First-principles data

bare Cu(111) versus amorphous SiO2 with 4.1 OH per nm², initial uptake of (cyclopentadienyl)tris(dimethylamido)hafnium after the inhibitor pyrrole (100 Pa; a layer with a one-molecule gap in each cell wherever it stays), precursor at 10 Pa by transition-state theory on rev-vdW-DF2//r2SCAN+rVV10 (no better than guessing on published processes) (remark: this method missed its lab check on sticking probabilities; first steps on ideal surfaces, not a film's selectivity; one patch of a glass that a learned potential made; the slab has a lower form; this approach missed its lab check on selectivity; uptake on Cu(111) is rough; uptake on SiO2 is rough) → log10(R_Cu(111)/R_SiO2) for uptake at 150 °C -1.6, log10(R_Cu(111)/R_SiO2) for uptake at 250 °C -2.5, log10(R_Cu(111)/R_SiO2) for uptake at 350 °C -3.1